crystal; space group; functional; result
Na2ZnBr4; Pnma; r2SCAN+rVV10 shifted to the HSE06 gap; "optical absorption edge at 1 μm⁻¹ (direct transitions only) 5.16 eV; calculated absorption onset relative to the band gap 0.03 eV; optical absorption edge at 10 μm⁻¹ (direct transitions only) 5.74 eV; optical absorption coefficient for vertical transitions at a wavelength of 589 nm 0.00 per μm; ideal PCE at 0.5 μm absorber thickness (direct transitions only) 0.0 %"
GaZnV₄C₂; P-6m2, no. 187; r²SCAN; "absorption cross section per particle volume (C_abs/V) for a small sphere immersed in water, 400 to 700 nm 13 μm²/μm³; absorption cross section per particle volume (C_abs/V) for a small sphere immersed in water, 700 to 1350 nm 5.1 μm²/μm³"
pyrochlore Ru₂Hg₂O₇; -; r²SCAN; absolute value of the spin moment μ_S at the Ru site (SOC included) 1.29 μB
CoYBa₂O₅; P2₁/c, no. 14; HSE06; "max. abs. magnetic moment per Co atom (within atomic spheres) 2.85 μB; max. abs. magnetic moment per O atom (within atomic spheres) 0.22 μB"